First-principles data

Calculations on the reaction C5H13O2Si* + H2 → C5H14O2Si + H* at a full inhibitor layer of trimethoxy(propyl)silane (bound by Si(nPr)(OMe)3 + H* → SiC5H13O2* + CH4O; 2.5 per nm²) on amorphous HfO2 with 6.7 OH per nm² (1.19 nm² cell) with r²SCAN+rVV10 (remark: this method missed its lab check on layers' densities and losses; one patch of a glass that a learned potential made; the reference surface relaxed to a lower form) yield a reaction energy (from the separated reactants to the adsorbed products) of 1.69 eV, a reaction energy (from the separated reactants to the separated products) of 2.33 eV and a desorption energy of the gaseous product of 0.65 eV.

Calculations on the reaction NH* → H* + N* on Cu(111) with r²SCAN+rVV10//rev-vdW-DF2 (remark: not checked against measurements) yield a reaction energy (each species adsorbed separately) of 1.18 eV.

Calculations on the reaction CH3NC(CH3)NCH2* → CH3NC(CH3)NCH* + H* on Ru(10-15) with rev-vdW-DF2 (remark: not checked against measurements) yield a reaction energy (each species adsorbed separately) of -0.06 eV.

Calculations on the reaction BOC(CH3)(CHC(CH3)(O))* → acac* + B* on Mo(110) (acac: acetylacetonate) with RPBE//rev-vdW-DF2 (remark: not checked against measurements) yield a reaction energy (each species adsorbed separately) of -0.20 eV.

Calculations on the reaction Ru(PhEt)(Et-chd·H)* + H2 → RuH(PhEt)* + Et-chd·H2 on Cu2O(100) with 5.6 bridging OH per nm² (a model of copper's native oxide), carrying the product of O-H* + Ru(PhEt)(Et-chd) → O-Ru(PhEt)(Et-chd·H)* (slab cell with a surface area of 1.43 nm²) with r²SCAN+rVV10 (remark: not checked against measurements) yield a reaction energy (from the separated reactants to the separated products) of -0.74 eV.

Calculations on the reaction cyclo[CCHCH2CHCHCHCHCH]* → CHCHCHCHCHCH2CHC* on Al-terminated θ-CuAl2(001) with rev-vdW-DF2 (remark: not checked against measurements) yield a reaction energy (each species adsorbed separately) of -0.43 eV.

Calculations on the reaction AlH2(Cp)* → AlH(Cp)* + H* on Al-terminated Al3Ti(110) with RPBE//rev-vdW-DF2 (remark: this method puts whole depositions too far uphill) yield a reaction energy (each species adsorbed separately) of 0.17 eV.

With rev-vdW-DF2//r²SCAN+rVV10, we obtain for the reaction Mo(NMe2)4 → Mo(NMe2)3* + NMe2* (Mo(NMe2)4 = tetrakis(dimethylamido)molybdenum) at a full inhibitor layer of (dimethylamino)trimethylsilane (bound by SiMe3(NMe2) → SiC5H14N* + ½ H2; 2.0 per nm²) on bare W(110) slab (slab cell with a surface area of 1.48 nm²) (remark: not checked against measurements; a product has no bond to the surface, and might desorb; the inhibitors move aside, over an unknown barrier) a reaction energy (from the separated reactants to the adsorbed products) of 0.78 eV.

With r²SCAN+rVV10, we obtain for the reaction [C2H3O2]* + WF6 → F* + [C2H3O2]WF5* at a full inhibitor layer of acetic acid (bound by AcOH + OH* → C2H3O2* + H2O; 5.4 per nm²) on non-crystalline Al2O3 with 7.2 surface OH groups per square nanometer (slab cell with a surface area of 1.11 nm²) (remark: not checked against measurements; one patch of a glass that a learned potential made; other bonds change too; the reference layer relaxed to a lower form; the slab has a lower form) a reaction energy (from the separated reactants to the adsorbed products) of 0.02 eV.

Calculations on the TaCl5* + H* -> TaCl4* + HCl* step on the Al-terminated Al3Ta(110) slab with rev-vdW-DF2 (remark: this method puts whole depositions too far uphill; the program warned about an electronic state) yield a reaction energy (each species adsorbed separately) of 0.32 eV.

With rev-vdW-DF2, we obtain for the reaction Ni(EtCp)2* → Ni(EtCp)* + (EtCp)* on Ni-terminated δ-Ni2Si(100) (axes b < a < c) (remark: this method puts whole depositions too far uphill) a reaction energy (each species adsorbed separately) of -2.55 eV.

With rev-vdW-DF2, we obtain for the reaction Rh(MeCp)(chd)* → Rh(cyclo[C(CH2)CHCHCHCH])(chd)* + H* on Rh(211) (chd: 1,3-cyclohexadiene) (remark: this method puts whole depositions too far uphill; a bond is so stretched that an adsorbate may be little more than its pieces) a reaction energy (each species adsorbed separately) of -1.61 eV.

With rev-vdW-DF2, we obtain for the reaction MoCl2* + H* → MoCl* + HCl* on Mo/Si-terminated tetragonal MoSi2(110) (remark: this method puts whole depositions too far uphill) a reaction energy (each species adsorbed separately) of 1.75 eV.

With RPBE//r²SCAN+rVV10, we obtain for the reaction SiMe3(NEt2) → C7H18NSi* + H* (by C-H scission, on the surface's metal atoms; SiMe3(NEt2) = (diethylamino)trimethylsilane) on clean (100) surface of TiN (slab cell with a surface area of 1.16 nm²) (remark: not checked against measurements) a reaction energy (from the separated reactants to the adsorbed products, with the surface annealed) of 1.73 eV.

With RPBE//r²SCAN+rVV10, we obtain for the etch step (*Si)2SiF2 → the surface without it + SiF2(g) (SiF2 leaving; once the site has reacted with 1 F2) on (2×1)-reconstructed Si(100) carrying one F on every dimer atom (A = 1.18 nm² per surface cell) (remark: not checked against measurements) a reaction energy (to the adsorbed products, before desorption) of 2.08 eV.

With rev-vdW-DF2, we obtain for the reaction CN* → C* + N* on Si-terminated PtSi(011) (axes b < a < c) (remark: not checked against measurements; the surface itself rearranges) a reaction energy (each species adsorbed separately) of 2.64 eV.

Calculations on the reaction Si-O + HCl → Si-Cl + H-O of one molecule with one Si-O bond in organosilicate glass (SiCOH) with one methyl group to three Si (modelled as Si30C10O55H30) (at one 1.62 Å bond picked for a low transition state, with the attacked Si bonded to 4 O, and the leaving O to 2 Si at an angle of 122° to the bond) with r²SCAN+rVV10 (remark: this method missed its lab check on reaction energies; the glass is a bond-switching model) yield a reaction energy (from the free gas and the empty glass, negative if favourable) of 0.21 eV.

Calculations on the surface reaction NH2_ads → NH_ads + H_ads on single-crystal Co(0001) with r²SCAN+rVV10//rev-vdW-DF2 (remark: not checked against measurements) yield a reaction energy (each species adsorbed separately) of -0.31 eV.

With optB88-vdW//rev-vdW-DF2, we obtain for the reaction CHC* + O* → C2* + OH* on Ir(211) (remark: not checked against measurements) a reaction energy (each species adsorbed separately) of 0.52 eV.

With optB88-vdW//rev-vdW-DF2, we obtain for the reaction Al(CH3CH(CH2)CH3)2Cl* → Al(CH3CH(CH2)CH3)Cl* + CH3CH(CH2)CH3* on Al/Rh-terminated RhAl(110) (remark: this method puts whole depositions too far uphill; an adsorbate has partly split) a reaction energy (each species adsorbed separately) of 0.03 eV.

With optB88-vdW//rev-vdW-DF2, we obtain for the reaction CH3NC(CH3)NCH2* + O* → CH3NC(CH3)NCH* + OH* on Ni(111) (remark: not checked against measurements) a reaction energy (each species adsorbed separately) of 0.19 eV.

Calculations on the reaction O-H* + AlMe2(OiPr) → O-AlMe(OiPr)* + CH4 (AlMe2(OiPr) = isopropoxodimethylaluminium) on non-crystalline SiO2 with 4.1 surface OH groups per square nanometer (slab cell with a surface area of 1.45 nm²) with optB88-vdW//r²SCAN+rVV10 (remark: not checked against measurements; one patch of a glass that a learned potential made; the slab has a lower form) yield a reaction energy (from the separated reactants to the separated products) of -3.12 eV.

Calculations on the reaction CO2* → CO* + O* on Si-terminated CoSi2(111) with r²SCAN+rVV10//rev-vdW-DF2 (remark: not checked against measurements) yield a reaction energy (each species adsorbed separately) of -0.22 eV.

Calculations on the reaction Si2* → 2 Si* on Si-terminated IrSi(011) (axes b < a < c) with rev-vdW-DF2 (remark: not checked against measurements) yield a reaction energy (each species adsorbed separately) of -0.25 eV.

With rev-vdW-DF2, we obtain for the dissociation of adsorbed MoO2Br into adsorbed MoO2 and Br on Mo/N-terminated β-Mo2N(001) (remark: this method puts whole depositions too far uphill) a reaction energy (each species adsorbed separately) of -0.59 eV.

Calculations on TaNI4* → TaI4* + N* on ε-TaN(10-11) (N-terminated) with rev-vdW-DF2 (remark: this method puts whole depositions too far uphill) yield a reaction energy (each species adsorbed separately) of 0.70 eV.

With r²SCAN on r²SCAN+rVV10 geometries, we obtain for the reaction Si-N + CH3OH → Si-OCH3 + H-N of one molecule with one Si-N bond in Si36N22C28H54 model of a-SiCN:H at 39 at% H (attack on the Si of one SiN4 unit, at a 1.79 Å bond selected for a low-lying product, leaving N shared by 3 Si at 112° and 127° to that bond) (remark: the same calculation in r2SCAN+rVV10 missed its lab check on reaction energies; the glass is a bond-switching model) a reaction energy (from the free gas and the empty glass, negative if favourable) of -1.58 eV.

Calculations on *CCHCHCHC → *CCHCHCC + *H on the Al/Co-terminated CoAl(110) facet with optB88-vdW//rev-vdW-DF2 (remark: not checked against measurements) yield a reaction energy (each species adsorbed separately) of 0.44 eV.

Calculations on hydrogen transfer from adsorbed SiHCl to the Si-terminated HfSi(210) surface (b < c < a setting) to form adsorbed SiCl with r²SCAN+rVV10//rev-vdW-DF2 (remark: not checked against measurements) yield a reaction energy (each species adsorbed separately) of 0.30 eV.

Calculations on hydrogen transfer from adsorbed CHCHC to the Si-terminated TiSi(210) surface (b < c < a setting) to form adsorbed CCHC with rev-vdW-DF2 (remark: not checked against measurements) yield a reaction energy (each species adsorbed separately) of 0.49 eV.

With r²SCAN on r²SCAN+rVV10 geometries, we obtain for the reaction Si-F + HCl → Si-Cl + HF of one molecule with one Si-F bond in amorphous Si36F8O68 representing fluorosilicate glass (SiOF) with 7 at.% F (single 1.58 Å bond chosen as typical, d(Si–F) = 1.58 Å and d(Si–O) = 1.60, 1.60, 1.63 Å at the attacked Si, leaving F coordinated to 1 Si) (remark: the same calculation in r2SCAN+rVV10 missed its lab check on reaction energies; the glass is a bond-switching model) a reaction energy (from the free gas and the empty glass, with the by-product removed to the gas, negative if favourable) of 0.72 eV.

With ωB97M-V//r²SCAN+rVV10, we obtain for the reaction N-H* + WOCl4 → N-WCl4(OH)* on amorphous Si3N4 with 4.3 NH2 and 4.3 NH per nm² (1.16 nm² cell) (remark: not checked against measurements; its edge-sharing tetrahedra may be unusually reactive; one patch of a glass that a learned potential made; other bonds change too; the slab has a lower form) a reaction energy (from the separated reactants to the adsorbed products, with the surface annealed) of -1.61 eV.